DFT results

loss of Cl⁻ from TaCl5(C2H4) on gas-phase electron attachment to leave neutral TaCl4(C2H4)
functional: PBE0-D3(BJ)//ωB97X-D3(BJ)
remark: not checked against measurements
thermochemical threshold energy at 0 K: -0.13 eV